DFT results

At the r2SCAN level, Rb₂AgAlCl₆ in No. 225 shows a mean electronic relative permittivity of 3.025, a long-wavelength refractive index (mean over directions) of 1.739 and a birefringence (extraordinary less ordinary index) of 0.000.
According to r2SCAN, AlGa₃S₄Te₂ in No. 8 has a mean electronic relative permittivity of 5.670 and a long-wavelength refractive index (mean over directions) of 2.381.
According to r2SCAN, Al₄SiGe₃P₄ in No. 8 (+1% biaxial strain in the (001) plane) (remark: doubtful) has a mean electronic relative permittivity of 9.660 and a long-wavelength refractive index (mean over directions) of 3.108.
According to r²SCAN+D3(BJ)-ATM, Mg3Zn4O7 in R3m (+2% biaxial strain in the (0001) plane) has a mean electronic relative permittivity of 3.659 and a long-wavelength refractive index (mean over directions) of 1.913.
According to r²SCAN+D3(BJ), Li2InAlSe2S2 in C2 has a mean electronic relative permittivity of 4.706 and a long-wavelength refractive index (mean over directions) of 2.169.
According to r2SCAN, Ga₃BP₄ in No. 160 (+1% uniaxial strain along [0001]) (remark: doubtful) has a mean electronic relative permittivity of 9.610 and a long-wavelength refractive index (mean over directions) of 3.100.
In the lab, unstrained ZnSe (F-43m) shows an electronic permittivity of 6.1 (300 K) and a refractive index of 2.61 (at 600 nm). According to PBEsol, cubic ZnSe (+3% uniaxial strain along [001]) (remark: doubtful) has a mean electronic relative permittivity of 7.484 and a long-wavelength refractive index (mean over directions) of 2.736.
At the PBEsol level, LiCdInSe3 in Cm (remark: doubtful) shows a mean electronic relative permittivity of 6.665 and a long-wavelength refractive index (mean over directions) of 2.582.
According to r2SCAN, Tl₄H₂SeSBr₂ in No. 6 has a mean electronic relative permittivity of 5.831 and a long-wavelength refractive index (mean over directions) of 2.415.
At the BLYP level, SrO₃ in No. 41 shows a mean electronic relative permittivity of 2.985 and a long-wavelength refractive index (mean over directions) of 1.728.
At the PBEsol level, LiTaTe₂ in No. 194 (remark: doubtful) shows a mean electronic relative permittivity of 15.41 and a long-wavelength refractive index (mean over directions) of 3.926.
At the r2SCAN level, CsHg₂GaSe₄ in No. 23 shows a mean electronic relative permittivity of 5.230 and a long-wavelength refractive index (mean over directions) of 2.287.
According to PBEsol, RbAsF₄ in No. 5 has a mean electronic relative permittivity of 2.205 and a long-wavelength refractive index (mean over directions) of 1.485.
At the PBEsol level, CsKPdICl₃ in No. 6 (remark: doubtful) shows a mean electronic relative permittivity of 3.135 and a long-wavelength refractive index (mean over directions) of 1.771.
At the r2SCAN level, Hg₂SiSe₂S₂ in No. 1 shows a mean electronic relative permittivity of 7.527 and a long-wavelength refractive index (mean over directions) of 2.744.
According to PBEsol, Sr₂In₂O₂Te₃ in No. 12 (remark: doubtful) has a mean electronic relative permittivity of 10.07 and a long-wavelength refractive index (mean over directions) of 3.173.